We ran GFN1-xTB (tight binding) on ordered W0.75Mo0.25S2 (Imm2, no. 44) (remark: doubtful: it relaxed to a cell whose proportions differ from the given one's by over 8%) and found that its electron effective mass is 0.82 electron masses.

When Rb2TaNbO6 (Imm2, no. 44) is calculated with DFT-r2SCAN, the electron effective mass is 0.56 electron masses.

When La4SiGeBr4 (P2/m, no. 10) (+2.4% shear strain between [100] and [010]) is calculated with rev-vdW-DF2 (remark: doubtful: the gap is so narrow that the bands may be inverted), the electron effective mass is 0.32 electron masses.

We ran DFT-r2SCAN on tetragonal AgGaS2 (+2.4% biaxial strain in the (100) plane) and found that its electron effective mass is 0.17 electron masses.